Calculated properties

crystal, space group, case, theory, result
Hf2ZrSe4Te2, #156, "+2% (0001) biaxial strain, out-of-plane dimension fixed", r2SCAN+D3(BJ), "N(E) within ~0.2 eV of E_F 0.180 states/eV per atom; strain energy E_s 6.970 meV/atom; average in-plane normal stress (+ tensile, − compressive) 2.151 GPa"
MnPtNi6 intermetallic, #123, -, PW91, N(E) within ~0.2 eV of E_F 1.532 states/eV per atom; spin polarisation near the Fermi level -28.98 %; maximum spin magnetic moment on a single atom 2.977 μ_B
cubic double perovskite BaBiO3, -, -, revTPSS, N(E) within ~0.2 eV of E_F 0.104 states/eV per atom; E − E(C2/m) 22.28 meV/atom
IrAl2 intermetallic, #123, +2% isotropic strain within the (001) plane, DFT (r2SCAN), N(E) within ~0.2 eV of E_F 0.273 states/eV per atom; average Fermi velocity 9.457 10⁵ m/s